Simulation summary

Formula & Space group & Theory & Result \\
\hline
YScIrO6 & P-31c & DFT-r2SCAN & mean Bader basin volume (Y) 12.8 Å³; mean Bader basin volume (Sc) 8.3 Å³; mean Bader basin volume (Ir) 10.5 Å³; mean Bader basin volume (O) 13.8 Å³ \\
Sr2In5Ga3 & P-4m2 & DFT-r2SCAN & mean Bader basin volume (Sr) 21.6 Å³; mean Bader basin volume (In) 28.9 Å³; mean Bader basin volume (Ga) 24.2 Å³ \\
Dy2BiO2 & I4/mmm & DFT-r2SCAN & mean Bader basin volume (Dy) 15.5 Å³; mean Bader basin volume (Bi) 43.6 Å³; mean Bader basin volume (O) 12.8 Å³ \\
SnAu6Pd5 & Immm, orthorhombic & DFT-r2SCAN & mean Bader basin volume (Pd) 15.6 Å³; mean Bader basin volume (Au) 17.8 Å³; mean Bader basin volume (Sn) 15.5 Å³ \\
HgMgSe2 & P3m1, trigonal & r2SCAN+rVV10 & mean Bader basin volume (Mg) 6.4 Å³; mean Bader basin volume (Hg) 26.1 Å³; mean Bader basin volume (Se) 32.9 Å³ \\
Ag2PdS & Cmcm, orthorhombic & DFT-r2SCAN & mean Bader basin volume (Pd) 16.7 Å³; mean Bader basin volume (Ag) 17.6 Å³; mean Bader basin volume (S) 17.6 Å³ \\
ZnGeTeO6 & P-31c & DFT-r2SCAN & mean Bader basin volume (Zn) 9.3 Å³; mean Bader basin volume (Ge) 6.0 Å³; mean Bader basin volume (Te) 8.4 Å³; mean Bader basin volume (O) 12.2 Å³ \\
Ni5Fe & C2/m, monoclinic & DFT-r2SCAN & mean Bader basin volume (Fe) 10.2 Å³; mean Bader basin volume (Ni) 10.8 Å³ \\
CoCrZr & Amm2, orthorhombic & DFT-r2SCAN & mean Bader basin volume (Zr) 14.9 Å³; mean Bader basin volume (Cr) 14.9 Å³; mean Bader basin volume (Co) 15.8 Å³ \\
ZrSnSi2O7 & C2 & DFT-r2SCAN & mean Bader basin volume (Zr) 10.4 Å³; mean Bader basin volume (Sn) 19.2 Å³; mean Bader basin volume (Si) 2.8 Å³; mean Bader basin volume (O) 15.0 Å³ \\
C8H11N3O6S & P-1, triclinic & r2SCAN+rVV10 & mean Bader basin volume (C) 8.7 Å³; mean Bader basin volume (H) 3.5 Å³; mean Bader basin volume (O) 17.3 Å³; mean Bader basin volume (N) 16.8 Å³; mean Bader basin volume (S) 5.1 Å³ \\
AuPdZrSc & Pmm2, orthorhombic & DFT-r2SCAN & mean Bader basin volume (Sc) 10.9 Å³; mean Bader basin volume (Zr) 15.0 Å³; mean Bader basin volume (Pd) 23.8 Å³; mean Bader basin volume (Au) 25.9 Å³ \\
Ga2Sr3SbO9 & P-3m1, trigonal & DFT-r2SCAN & mean Bader basin volume (Sr) 15.7 Å³; mean Bader basin volume (Ga) 6.6 Å³; mean Bader basin volume (Sb) 8.3 Å³; mean Bader basin volume (O) 12.6 Å³ \\
Zn2NiMg & I4/mmm, tetragonal & DFT-r2SCAN & mean Bader basin volume (Mg) 5.3 Å³; mean Bader basin volume (Ni) 17.0 Å³; mean Bader basin volume (Zn) 16.0 Å³ \\
In4HgI2Br2 & C2/m, monoclinic & r2SCAN+rVV10 & mean Bader basin volume (Hg) 33.8 Å³; mean Bader basin volume (In) 26.8 Å³; mean Bader basin volume (I) 44.0 Å³; mean Bader basin volume (Br) 37.0 Å³ \\
SnAs3Te6 & P21/m, monoclinic & r2SCAN+rVV10 & mean Bader basin volume (Sn) 22.0 Å³; mean Bader basin volume (As) 22.3 Å³; mean Bader basin volume (Te) 36.3 Å³ \\
C14H14BrNO5 & P21 & r2SCAN+rVV10 & mean Bader basin volume (C) 8.8 Å³; mean Bader basin volume (H) 6.2 Å³; mean Bader basin volume (O) 17.3 Å³; mean Bader basin volume (N) 6.6 Å³; mean Bader basin volume (Br) 35.5 Å³ \\
PdBaP & P213, cubic & DFT-r2SCAN & mean Bader basin volume (Ba) 26.4 Å³; mean Bader basin volume (Pd) 22.8 Å³; mean Bader basin volume (P) 22.7 Å³ \\
Ba8As5H & I-4, tetragonal & r2SCAN+rVV10 & mean Bader basin volume (Ba) 30.1 Å³; mean Bader basin volume (As) 43.3 Å³; mean Bader basin volume (H) 23.7 Å³ \\
K2Cd(N3)4 & C2/m & DFT-r2SCAN & mean Bader basin volume (K) 20.2 Å³; mean Bader basin volume (Cd) 15.6 Å³; mean Bader basin volume (N) 15.0 Å³ \\
Ag2CaGeBr6 & C2/c, monoclinic & r2SCAN+rVV10 & mean Bader basin volume (Ag) 22.2 Å³; mean Bader basin volume (Ca) 13.9 Å³; mean Bader basin volume (Ge) 18.1 Å³; mean Bader basin volume (Br) 35.7 Å³ \\
SrCuScS3 & P21/m & DFT-r2SCAN & mean Bader basin volume (Sr) 18.5 Å³; mean Bader basin volume (Cu) 12.3 Å³; mean Bader basin volume (Sc) 10.1 Å³; mean Bader basin volume (S) 28.0 Å³ \\
Al6VZr & P4/mmm, tetragonal & DFT-r2SCAN & mean Bader basin volume (Zr) 16.2 Å³; mean Bader basin volume (V) 15.0 Å³; mean Bader basin volume (Al) 16.1 Å³ \\
Ni4PaLi & F-43m, cubic & DFT-r2SCAN & mean Bader basin volume (Li) 3.2 Å³; mean Bader basin volume (Pa) 20.6 Å³; mean Bader basin volume (Ni) 14.0 Å³ \\